Computed values

[PBE] ZrGe3O8 (space group P2/m): avg. NN distance at the Ge site (6 neighbors) = 1.936 Å
[r2SCAN] Hf2ZrGeO8 (space group P2): avg. NN distance at the Ge site (6 neighbors) = 1.927 Å
[r2SCAN] Ta6WGe7 (space group C2/m): avg. NN distance at the Ge site (6 neighbors) = 2.754 Å
[PBE+D3(BJ)] Ge5S3Se7 (space group Cm): avg. NN distance at the Ge site (6 neighbors) = 2.524 Å
[PBEsol] Ge4SeSTe2 (space group P2/m): avg. NN distance at the Ge site (6 neighbors) = 2.842 Å